| Crystal | Case | Method | Remark | Result |
|---|---|---|---|---|
| unsupported (-101) nanosheet comprising 8 cationic layers of m-HfO2 (P21/c) | with 3 × (O added as a peroxide) on each face per 35 Å² cell | r2SCAN+rVV10 | the same calculation in HSE06 missed its lab check; the k-mesh can miss a band edge | ionisation energy (from the bulk band edge, mean of both faces) 8.45 eV |
| free-standing (110) slab of tetragonal (P42/nmc) Hf0.5Zr0.5O2 with 6 cation layers | indexed on a 3.6 × 3.6 × 5.2 Å cell, Hf and Zr in alternate planes, with 3 H2O taken up on each face per 26 Å² cell | HSE06 on r2SCAN+rVV10 geometries | not checked against measurements; some molecules are loosely bound and turn easily; sensitive to the arrangement of H; the k-mesh can miss a band edge | ionisation energy (face with the higher vacuum level) 7.01 eV; ionisation energy (face with the lower vacuum level) 6.69 eV; electron affinity (face with the higher vacuum level) 1.20 eV; electron affinity (face with the lower vacuum level) 0.88 eV; calculated band gap (counting any surface states) 5.80 eV |
| a free-standing (001) film of 6 cation layers cut from tetragonal (P42/nmc) ZrO2 | indexed on a 3.6 × 3.6 × 5.2 Å cell, 1×2 cell, bare | r2SCAN+rVV10 | not checked against measurements; the k-mesh can miss a band edge | ionisation energy (mean of both faces) 7.60 eV; electron affinity (mean of both faces) 3.69 eV; calculated band gap (counting any surface states) 3.92 eV |